ordered Mg<sub>0.5</sub>Zn<sub>0.5</sub>O (#156), P3m1 order with 50% unlike pairs
functional: vdW-DF-C09
remark: doubtful: it includes the strain energy of another functional's geometry
energy relative to the P3m1 ordering with 33% unlike pairs: -6.252 meV per atom

MgHgZnTe<sub>3</sub> (#156), P3m1 order with 50% unlike pairs
functional: r2SCAN+SOC
remark: doubtful: it includes the strain energy of another functional's geometry
energy relative to the P3m1 ordering with 33% unlike pairs: 0.250 meV per atom

GaAlN2 (P3m1), P3m1 order with 50% unlike pairs
functional: PBE
remark: doubtful: it includes the strain energy of another functional's geometry
energy relative to the P3m1 ordering with 33% unlike pairs: 0.012 meV per atom

ordered Cd<sub>0.5</sub>Hg<sub>0.5</sub>S (#156), P3m1 order with 17% unlike pairs
functional: PBE
remark: doubtful: it includes the strain energy of another functional's geometry
energy relative to the P3m1 ordering with 33% unlike pairs: -0.792 meV per atom

SnSiGe2 (P3m1), P3m1 order with 17% unlike pairs
functional: LAK
remark: doubtful: it includes the strain energy of another functional's geometry
energy relative to the P3m1 ordering with 33% unlike pairs: -1.378 meV per atom

ordered Ga<sub>0.5</sub>Al<sub>0.5</sub>As (#156), P3m1 order with 17% unlike pairs
functional: r2SCAN+D3(BJ)
energy relative to the P3m1 ordering with 33% unlike pairs: -0.870 meV per atom

GaAlInP<sub>3</sub> (#156), P3m1 order with 50% unlike pairs
functional: PBEsol
energy relative to the P3m1 ordering with 33% unlike pairs: -8.306 meV per atom

GaAl<sub>2</sub>N<sub>3</sub> (#156), P3m1 order with 17% unlike pairs
functional: r²SCAN
remark: doubtful: it includes the strain energy of another functional's geometry
energy relative to the P3m1 ordering with 33% unlike pairs: 0.186 meV per atom

In<sub>2</sub>GaAs<sub>3</sub> (#156), P3m1 order with 17% unlike pairs
functional: PBE
energy relative to the P3m1 ordering with 33% unlike pairs: 0.018 meV per atom

CoZnO<sub>2</sub> (#156), P3m1 order with 17% unlike pairs
functional: SCAN
remark: doubtful: it includes the strain energy of another functional's geometry
energy relative to the P3m1 ordering with 33% unlike pairs: -0.381 meV per atom

Cd2SSe (P3m1), P3m1 order with 17% unlike pairs
functional: PBEsol
energy relative to the P3m1 ordering with 33% unlike pairs: -0.318 meV per atom

ordered Hg<sub>0.5</sub>Zn<sub>0.5</sub>Te (#156), P3m1 order with 17% unlike pairs
functional: LAK
remark: doubtful: it includes the strain energy of another functional's geometry
energy relative to the P3m1 ordering with 33% unlike pairs: -0.220 meV per atom